Simulation summary

r2SCAN+rVV10 run on Y3AgIn3Ge2 (P31m), neutral Ag interstitial, 27-atom supercell finished: D(E) averaged from about 0.4 eV below to about 0.4 eV above EF = 0.415 states/eV per atom
r2SCAN+SOC run on VRu3(0001) slab (P63/mmc), 8.4 Å thin film finished: WF = 4.62 eV
r2SCAN run on CrB-type nickel monoboride(001) slab, 7.4 Å thin film finished: WF = 5.20 eV
r2SCAN run on Hf3ZrO2 (Imma) finished: D(E) averaged from about 0.4 eV below to about 0.4 eV above EF = 0.446 states/eV per atom
r2SCAN run on Nb2Co2GaAs (I-42d) finished: E_form = -0.52 eV per atom
PBEsol run on Fe3Co (P4/nmm), neutral Co vacancy, 32-atom cell, Co-rich finished: defect formation enthalpy ΔHf = 2.13 eV
PBEsol run on ScHf2Rh4Zn (R-3m) finished: wavenumber of the lowest-lying optical phonon at the Brillouin zone centre (negative if imaginary) = 83.42 cm⁻¹
r2SCAN run on Ag9GaSn17 (I4mm) finished: D(E) averaged from about 0.4 eV below to about 0.4 eV above EF = 0.369 states/eV per atom
HSE06 run on Mg4IrCu(101) slab (P4/mmm), 9.1 Å thin film (remark: doubtful: it includes the strain energy of another functional's geometry) finished: surface formation energy = 1.19 J/m²
HSE06 run on iridium dinitride (P21/c) finished: calculated max. energy gap near EF = 1.179 eV, calculated HOMO-LUMO gap = 1.179 eV
PET-OMAD-S (machine-learned potential) run on Ag3As2O8 (P-1), neutral Ag vacancy (4-fold site), 26-atom cell, from the pure elements finished: defect formation enthalpy ΔHf = 1.88 eV
PBEsol run on YNb2B6 (P6/mmm), (10-10) surface, 9.4 Å film finished: D(E) averaged from about 0.2 eV below to about 0.2 eV above EF = 0.352 states/eV per atom
GAM run on Mg7In2(10-11) slab (P-31m), 8.1 Å thin film finished: surface formation energy = 0.95 J/m²
PET-OMat-S+D3(BJ) (machine-learned potential) run on Mo2S3Se (Pmc21), isolated sheet, 1-layer-thick film finished: cleaving energy = 0.52 J/m²
SCAN run on MgCoF4 (Cmmm), in-plane biaxial strain of +1%, (001)-oriented, i.e. {001} in the tetragonal setting finished: largest on-site spin moment = 2.771 μB
HSE06 run on MgCd3STe3 (R3m) finished: a-axis lattice constant = 4.502 Å, c = 44.19 Å, density = 4.987 g/cm^3, mean nearest-neighbour (NN) spacing = 2.714 Å, smallest interatomic separation = 2.543 Å
EAM (force field) run on TaMo7W (Imm2) finished: compression modulus = 267 GPa
r2SCAN+D3(BJ)+SOC run on KLi2AcBi2 (P-3m1), Pd substituting for Li, 1 in 8 (remark: doubtful) finished: energy of substitution = 0.63 eV
r2SCAN run on Ba2OsH6 (Fm-3m), neutral Os vacancy, 36-atom cell, from the pure elements finished: defect formation enthalpy ΔHf = 5.80 eV
PBEsol run on ZnInF6 (R-3), (11-20) surface, 10.5 Å film finished: surface formation energy = 0.47 J/m²
PET-MAD-S 1.6 (machine-learned potential) run on Cs2La2SnPbF12 (P3) finished: transverse acoustic velocity vT in polycrystalline form = 1.847 km s⁻¹, Debye temperature (elastic) = 237.2 K
PBEsol run on TiTaGe (P31m), neutral Ta monovacancy, 27-atom supercell finished: D(E) averaged from about 0.4 eV below to about 0.4 eV above EF = 0.608 states/eV per atom
TM run on Zr6CI12 (R-3), Te incorporated on the I sublattice (3-fold site), on 1 of 24 sublattice sites (remark: doubtful: it includes the strain energy of another functional's geometry) finished: energy of substitution = 0.50 eV
revTPSS run on Pd2Se3 (Cmcm), isolated sheet, 2 layers thick finished: E_vac − E_CBM = 4.42 eV